We ran PBEsol+DMFT on MoIrPt in I4mm and found that its largest lasting moment of a d shell in the paramagnet is 0.108 μB, its largest instantaneous moment of a d shell is 1.757 μB and its mass enhancement of the quasiparticles is 1.054.
We ran PBEsol+DMFT on NiSnGe in No. 216 and found that its largest lasting moment of a d shell in the paramagnet is 0.044 μB, its largest instantaneous moment of a d shell is 0.969 μB and its mass enhancement of the quasiparticles is 1.120.
We ran PBEsol+DMFT on LaNiN₂ in No. 123 and found that its largest lasting moment of a d shell in the paramagnet is 0.049 μB, its largest instantaneous moment of a d shell is 0.967 μB and its mass enhancement of the quasiparticles is 1.069.
We ran PBEsol+DMFT on Zr₃MnO in No. 221 and found that its largest lasting moment of a d shell in the paramagnet is 3.591 μB and its largest instantaneous moment of a d shell is 3.744 μB.
When Hf₂Ta₃NbC₆ in No. 164 is calculated with PBEsol+DMFT, the largest lasting moment of a d shell in the paramagnet is 0.000 μB, the largest instantaneous moment of a d shell is 1.662 μB and the mass enhancement of the quasiparticles is 1.013.
We ran PBEsol+DMFT on CoCu₃ in No. 166 and found that its largest lasting moment of a d shell in the paramagnet is 0.974 μB, its largest instantaneous moment of a d shell is 1.646 μB and its mass enhancement of the quasiparticles is 2.628.
When TiPd2Zn in I4/mmm is calculated with PBEsol+DMFT, the largest lasting moment of a d shell in the paramagnet is 0.248 μB, the largest instantaneous moment of a d shell is 1.661 μB and the mass enhancement of the quasiparticles is 1.209.
When TaW₃Ru₂ in No. 65 is calculated with PBEsol+DMFT, the largest lasting moment of a d shell in the paramagnet is 0.213 μB, the largest instantaneous moment of a d shell is 1.559 μB and the mass enhancement of the quasiparticles is 1.155.
When Nb₅Fe in No. 123 (-0.8% equibiaxial strain in (001)) is calculated with PBEsol+DMFT, the largest lasting moment of a d shell in the paramagnet is 0.602 μB, the largest instantaneous moment of a d shell is 1.923 μB and the mass enhancement of the quasiparticles is 1.359.
We ran PBEsol+DMFT on Sr₄Mn₄Sn₃Ge in No. 107 (remark: not the ground state) and found that its largest lasting moment of a d shell in the paramagnet is 3.502 μB and its largest instantaneous moment of a d shell is 3.641 μB.
We ran PBEsol+DMFT on CuBC₄N₄ in No. 215 (-0.8% equibiaxial strain in (001)) and found that its largest lasting moment of a d shell in the paramagnet is 0.000 μB and its largest instantaneous moment of a d shell is 0.349 μB.
We ran PBEsol+DMFT on WC-type RuB and found that its largest lasting moment of a d shell in the paramagnet is 0.000 μB, its largest instantaneous moment of a d shell is 1.508 μB and its mass enhancement of the quasiparticles is 1.127.